Simulation summary

Formula  Symmetry  Case  Method  Electronic relative permittivity εel provided to AMSET
BeZnSi2P4  I-4  temperature: 600, bands: hse06, carriers: holes, doping: 19  perturbation theory (r²SCAN)  9.1
double perovskite La2MgTiO6  -  -  perturbation theory (r²SCAN+U)  4.8